DFT results

With PBEsol, we obtain for a (100)-cut slab of HfZrCoAs (hafnium zirconium cobalt arsenide) (~10 Å thick, indexed on the ordered crystal's axes, outermost As replaced by P) a net moment of 0.05 μB/atom. With r²SCAN+rVV10, we obtain for the (100) surface of PdNi4Cu4 [I4/mmm] (7.6 Å film) a net moment of 0.27 μB/atom. Calculations on the hexagonal Mn-Fe compound MnFe<sub>3</sub>(0001) surface [P6<sub>3</sub>/mmc] (5.8-Å-thick slab) with TM yield a net moment of 3.09 μB/atom. Calculations on the trigonal Fe-Ga compound Fe<sub>2</sub>Ga<sub>3</sub>(0001) surface [P-3m1] (4.9-Å-thick slab) with r2SCAN yield a net moment of 0.73 μB/atom.